First-principles data

Pt(001)/P4mm-BaTiO3(001)/Pt(001) junction in short circuit, 17 cation planes thick, ending in BaO, fcc Pt strained to fit the film, abrupt single-domain model, with Pb in place of all the outermost cations at its top interface, polarized toward the top interface | r2SCAN+rVV10 (remark: not checked against measurements) | change in electron barrier height at the top interface relative to the stoichiometric interface -0.46 eV
FE Hf0.5Zr0.5O2(111) (Pca2_1) between (111)-oriented platinum plates with no voltage across them, 6 cation planes thick, ordered alloy, fcc Pt strained to fit the film, abrupt single-domain model, polarization counted from cubic fluorite, with 1/2 O added for each outermost cation at its top interface, polarized away from the top interface | TASK on r2SCAN+rVV10 geometries (remark: not checked against measurements; an electrode reconstructed; an electrode reconstructed in the reference capacitor) | change in electron barrier height at the top interface relative to the stoichiometric interface 0.89 eV
wurtzite Al0.67Sc0.33N(0001) capacitor with short-circuited Mo(110) electrodes, 8 cation planes thick, ordered alloy with zigzag chains of the rarer cation, bcc Mo strained to fit the film, abrupt single-domain model, with 1/3 H added for each outermost cation at its top interface, polarized toward the top interface | PBEsol on r2SCAN+rVV10 geometries (remark: not checked against measurements) | change in electron barrier height at the top interface relative to the stoichiometric interface -0.02 eV
a shorted capacitor of polar (Pca21) Hf0.5Zr0.5O2 (111) between Ru(0001) electrodes, 6 cation planes thick, ordered alloy, hcp Ru strained to fit the film, abrupt single-domain model, polarization counted from cubic fluorite, with Zn in place of all the outermost cations and 1 O removed for each outermost cation at its top interface, polarized toward the top interface | LDA on r2SCAN+rVV10 geometries (remark: not checked against measurements) | change in electron barrier height at the top interface relative to the stoichiometric interface 0.56 eV
short-circuited Ru(0001)/wurtzite Al0.67Sc0.33N(0001)/Ru(0001) capacitor, 8 cation planes thick, ordered alloy with zigzag chains of the rarer cation, hcp Ru strained to fit the film, abrupt single-domain model, with 1/3 N removed for each outermost cation at its top interface, polarized toward the top interface | PBEsol on r2SCAN+rVV10 geometries (remark: not checked against measurements) | change in electron barrier height at the top interface relative to the stoichiometric interface -0.85 eV
zero-bias MIM junction of FE HfO2(001) (Pca2_1) with Mo(110) on both sides, 8 cation planes thick, bcc Mo strained to fit the film, abrupt single-domain model, polarization counted from cubic fluorite, with 1/2 H added for each outermost cation at its top interface, polarized away from the top interface | PBEsol on r2SCAN+rVV10 geometries (remark: not checked against measurements) | change in electron barrier height at the top interface relative to the stoichiometric interface -0.11 eV
tetragonal (P4mm) PbTiO3(001) sandwiched between RuO2-terminated SrRuO3(001) electrodes under short-circuit conditions, 17 cation planes thick, ending in PbO, cubic perovskite SrRuO3 strained to fit the film, abrupt single-domain model, with La in place of all the outermost cations at its top interface, polarized away from the top interface, reached by spontaneous reversal from the opposite polarity | RPBE on r2SCAN+rVV10 geometries (remark: not checked against measurements; sensitive to spin; carriers spilled into the film in r2SCAN+rVV10, so barriers and fields reflect a pinned band edge, not the interface; a band edge is near the Fermi level in r2SCAN+rVV10, so carriers may spill into the film in the reference capacitor) | shift of the top interface's electron barrier from the stoichiometric interface's (with the stoichiometric capacitor polarized the opposite way) 0.68 eV
zero-bias MIM junction of FE ZrO2(001) (Pca2_1) with Mo(110) on both sides, 8 cation planes thick, bcc Mo strained to fit the film, abrupt single-domain model, polarization counted from cubic fluorite, with 1/2 O added for each outermost cation at its top interface, polarized away from the top interface | r2SCAN+rVV10 (remark: not checked against measurements) | change in electron barrier height at the top interface relative to the stoichiometric interface -0.14 eV
zero-bias MIM junction of FE HfO2(001) (Pca2_1) with W(110) on both sides, 8 cation planes thick, bcc W strained to fit the film, abrupt single-domain model, polarization counted from cubic fluorite, with 1/2 O added and 1/2 H added for each outermost cation at its top interface, polarized toward the top interface | TASK on r2SCAN+rVV10 geometries (remark: not checked against measurements) | change in electron barrier height at the top interface relative to the stoichiometric interface -0.31 eV
zero-bias MIM junction of FE ZrO2(001) (Pca2_1) with W(110) on both sides, 8 cation planes thick, bcc W strained to fit the film, abrupt single-domain model, polarization counted from cubic fluorite, with 1/2 O removed and 1/2 F added for each outermost cation at its top interface, polarized toward the top interface | LDA on r2SCAN+rVV10 geometries (remark: not checked against measurements) | change in electron barrier height at the top interface relative to the stoichiometric interface -0.37 eV
a shorted capacitor of polar (Pca21) HfO2 (001) between Ti-ended TiN(111) electrodes, 8 cation planes thick, rock-salt TiN strained to fit the film, abrupt single-domain model, polarization counted from cubic fluorite, with 1/2 O added for each outermost cation at its top interface, polarized away from the top interface | TASK on r2SCAN+rVV10 geometries (remark: not checked against measurements) | change in electron barrier height at the top interface relative to the stoichiometric interface -0.18 eV
zero-bias MIM junction of FE Hf0.5Zr0.5O2(001) (Pca2_1) with W(110) on both sides, 8 cation planes thick, ordered alloy, bcc W strained to fit the film, abrupt single-domain model, polarization counted from cubic fluorite, with 1/2 F added for each outermost cation at its top interface, polarized toward the top interface | r2SCAN+rVV10 (remark: not checked against measurements) | change in electron barrier height at the top interface relative to the stoichiometric interface 0.13 eV
TiN/o-Hf0.5Zr0.5O2/TiN stack in short circuit ((001)-oriented Pca2_1 film, N-terminated (111) electrodes), 8 cation planes thick, ordered alloy, rock-salt TiN strained to fit the film, abrupt single-domain model, polarization counted from cubic fluorite, with 1/2 O added for each outermost cation at its top interface, polarized away from the top interface | PBEsol on r2SCAN+rVV10 geometries (remark: not checked against measurements; an electrode reconstructed; an electrode reconstructed in the reference capacitor) | change in electron barrier height at the top interface relative to the stoichiometric interface 0.40 eV
TaN/o-Hf0.5Zr0.5O2/TaN stack in short circuit ((001)-oriented Pca2_1 film, Ta-terminated (111) electrodes), 8 cation planes thick, ordered alloy, rock-salt TaN strained to fit the film, abrupt single-domain model, polarization counted from cubic fluorite, with 1 O removed for each outermost cation at its top interface, polarized away from the top interface | r2SCAN+rVV10 (remark: not checked against measurements; an electrode reconstructed in the reference capacitor) | change in electron barrier height at the top interface relative to the stoichiometric interface 0.51 eV